{"formula": "MnFeSe2", "sg": "P-4m2", "xc": "r2SCAN+rVV10", "D(E) averaged from about 0.2 eV below to about 0.2 eV above E_F [states/eV per atom]": 0.493, "Fermi-surface average of v_F [10⁵ m/s]": 3.507, "electron spin polarization in an energy window around E_F [%]": 0.07, "maximum atom-resolved spin moment [μB]": 2.872}
{"formula": "ZnAlBSe4", "sg": "I-4", "xc": "r2SCAN", "remark": "without LO-TO splitting", "top zone-centre optical mode [1/cm]": 574}